## Ag diffusion in bulk fcc Cu
r2SCAN results
remark: this method missed its lab check
migration barrier of the Ag_Cu–V_Cu complex: 0.80 eV